First-principles data

GST-124 [R3m, no. 160], Ru-for-Ge substitution, 1 in 4 by r2SCAN+rVV10 (remark: doubtful) → lattice constant c 42.78 Å